formula, symmetry, system, functional, result
Rb2AgVS4, No. 70, "(011) slab, Rb termination above S, from the bulk band edges", hybrid DFT (HSE06), electron affinity 2.1 eV
Ba2CaOsO6, Fm-3m, "(111) surface, ending in half a plane of Ca over Ba", DFT (r2SCAN), surface formation energy 1.1 J/m^2
Ag3P11, Cm, "(20-1) surface, ending in P over Ag, from the bulk band edges", DFT (r2SCAN), electron affinity 4.0 eV
Tl2HfSe3, P21/m, "Tl vacancy, site 2e at 0.06 0.25 0.16, in the growth that favours it most", r²SCAN+rVV10 with HSE06 band edges, ΔE_f(q = 0) with the Fermi energy at the VBM 0.22 eV; ΔE_f(q = -1) with the Fermi energy at the VBM 0.23 eV